Computed values

A sheet of SnPtSe4 was studied in GGA-PBEsol, where its electron affinity equals 4.6 eV.

A 2D sheet of InGaTe2 was studied in GGA-PBEsol (remark: doubtful), where its electron affinity equals 3.9 eV.

A 2D sheet of Sn4S5Se3 (-0.5% in-plane uniaxial strain perpendicular to the shortest lattice vector) was studied in HSEsol (remark: doubtful), where its electron affinity equals 4.9 eV.

Within revPBE+D3(BJ), a 2D sheet of PbZnTe2 (remark: doubtful) is found to have an electron affinity of 3.8 eV.

Within vdW-DF2, a 2D sheet of SnO2 (stannic oxide) (uniaxially strained in-plane by +2%, normal to a shortest lattice vector, remaining dimensions unchanged) is found to have an electron affinity of 6.8 eV.

Within optB88-vdW, a 2D sheet of In2SeS (biaxially strained in plane by +1%) (remark: doubtful) is found to have an electron affinity of 4.8 eV.

A 2D sheet of InTe (indium monotelluride) (biaxially strained in plane by +2%) was studied in r²SCAN+rVV10, where its electron affinity equals 4.0 eV.

A 2D sheet of AuCl (gold monochloride) (biaxially strained in plane by +1%) was studied in SCAN, where its electron affinity equals 3.1 eV.

Within PBE+D3, a 2D sheet of As4S3Se3 (remark: doubtful) is found to have an electron affinity of 4.3 eV.

A 2D sheet of Zr2S3Se was studied in GGA-PBE, where its electron affinity equals 5.3 eV.

Within GGA-PBEsol, a 2D sheet of SnS (tin(II) sulfide) (fixed PbS cell) is found to have an electron affinity of 3.4 eV.

A 2D sheet of Ga2TeSe was studied in HSE (remark: doubtful), where its electron affinity equals 4.1 eV.

Within PBE+D3, a 2D sheet of BiI3 (bismuth iodide) is found to have an electron affinity of 4.0 eV.

Within revPBE, a sheet of PtSe2 (+1.2% biaxial strain in its plane) is found to have an electron affinity of 4.4 eV.

Within GGA-PBE, a sheet of Ge2SSe (-1% biaxial strain in its plane) (remark: doubtful) is found to have an electron affinity of 3.3 eV.

A 2D sheet of PbBr2 (lead dibromide) was studied in GGA-PBEsol, where its electron affinity equals 4.3 eV.

A 2D sheet of GaSe (gallium(II) selenide) was studied in MS2, where its electron affinity equals 3.5 eV.

A sheet of MgSn5O6 was studied in GGA-PBEsol (remark: doubtful), where its electron affinity equals 2.3 eV.

Within DFT-LDA, a 2D sheet of TaNbSe2S2I4 (uniaxially strained in-plane by +3%, normal to a shortest lattice vector, remaining dimensions unchanged) is found to have an electron affinity of 4.0 eV.

A 2D sheet of InTeI (uniaxial strain εxx = +0.75%, x ∥ shortest lattice vector) was studied in RPBE, where its electron affinity equals 4.1 eV.

Within DFT-LDA, a sheet of NiBr2 is found to have an electron affinity of 5.3 eV.

Within GGA-PBEsol, a 2D sheet of InGaSe2 (uniaxial strain εxx = +1.6%, x ∥ shortest lattice vector) (remark: doubtful) is found to have an electron affinity of 4.3 eV.

Within SCAN, a 2D sheet of Hf2TiSnS8 (+1.5% in-plane uniaxial strain perpendicular to the shortest lattice vector) is found to have an electron affinity of 5.7 eV.

A 2D sheet of CdI2 (cadmium(II) iodide) (biaxially strained in plane by +1%) was studied in HSEsol, where its electron affinity equals 3.6 eV.